- Al4CoFe (#123): DFT-r2SCAN atomic volume 12.7 Å^3/atom